Simulation summary

| Formula | Space group | Theory | Energy of formation [eV/atom] |
|---|---|---|---|
| double perovskite Sr2InTaO6 | - | HSE06 | -2.77 |
| Pt15 Ru1 Se16 | Fmmm | r2SCAN | -0.33 |
| Al8 Fe4 Ho1 | I4/mmm | r2SCAN | -0.38 |
| O36 Pt17 Y1 | P-3m1 | optB86b-vdW | -0.70 |
| HfMoAl | Imma | r2SCAN | -0.35 |
| Mn4Fe3Ga2 | P-1 | r2SCAN | -0.06 |
| Ta3Te2 | I4/mmm | r2SCAN+rVV10 | -0.29 |
| Ga2AlN3 | Imm2 | r2SCAN+rVV10 | -1.01 |
| B8 F32 Ga7 Ru1 | P1 | r2SCAN0 | -2.66 |
| Ni4 Pt5 | I4/mmm | r2SCAN | -0.08 |
| In2 Sb2 Te5 | P-3m1 | rev-vdW-DF2 | -0.15 |
| O4 Sr1 Tm2 | Pnma | r2SCAN+rVV10 | -3.81 |
| double perovskite La2MgHfO6 | - | HSE06 | -3.46 |
| Ag1 As1 O4 Sr1 | Cmcm | HSE06 | -1.71 |
| B1 Ir6 Y2 | Fm-3m | r2SCAN | -0.71 |
| C6 F12 Te2 | P2_1/c | r2SCAN | -1.30 |
| Mg2PN3 | Cmc21 | r2SCAN | -1.13 |
| YAl16Sb15O48 | R3 | optB86b-vdW | -2.36 |
| As4 Ga2 Mg1 Sn1 | I-42m | r2SCAN+rVV10 | -0.40 |
| Hf1 O8 Zr3 | I-42m | r2SCAN | -3.73 |
| Zn8ScTi7F48 | R-3 | r2SCAN0 | -3.36 |
| As4 Ni4 Sr3 | Immm | r2SCAN | -0.79 |
| CaZn4O5 | Cmc21 | r2SCAN+rVV10 | -1.93 |
| Cd1 Ge2 Y2 | P4/mbm | r2SCAN | -0.82 |